r²SCAN run on BaSrTi2O6 (Fm-3m), at 20 GPa finished: density = 6.124 g/cm³, mean distance to the nearest neighbour = 2.077 Å, mean distance from the Ti site to its 6 nearest neighbours = 1.918 Å
PET-OMat-S (machine-learned potential) run on LaAl2 (Fd-3m), on the lattice of ScAl2 finished: lowest optical phonon at the zone centre (negative if imaginary) = 120.5 cm⁻¹
r²SCAN run on NaLaScNbO6 (C2/m), +3% uniaxial strain along [100] finished: volume = 13.0 Å³/atom
PBE+U run on Cs2Sb2Fe2O7 (P-3m1) finished: largest spin moment on one atom = 4.170 μB